First-principles data

La4Sn2O (lanthanum tin oxide) (space group I4/mmm)
functional: r2SCAN
cell volume per atom: 29.9 A^3/atom